Al2 As2 Ga1 P1 (P3m1, #156), +2% (0001) biaxial strain | GFN1-xTB (tight binding) | volume 23 Å³ per atom